| formula | system | method | remark | most negative segregation energy among the sites, from the most stable site in bulk W (negative = attractive) [eV] |
|---|---|---|---|---|
| Si at the Σ11 (332)[1-10] symmetric tilt grain boundary in bcc W | 1.06 solute atoms per nm² | DFT-PBEsol | the same calculation in r2SCAN missed its lab check | -1.09 |